Simulation summary

According to HSE06 on r²SCAN geometries, an In atom (bonded to 6 O; 2.74 Å from the defect) at interstitial H (charge -1; as a hydroxyl; nearest metals Zn at 2.3 Å, In at 2.5 Å, In at 2.6 Å, In at 2.7 Å and In at 2.9 Å) in a-InGaZnO<sub>4</sub> model prepared by cooling at 270 K/ps (remark: such values missed their lab check, which had only other elements; a learned potential made the glass; metals trap two of the electrons, and in HSE06 such forms are almost never as stable as charge +1) has a ¹¹⁵In quadrupole coupling C_Q (eQV_zz/h) of -307 MHz.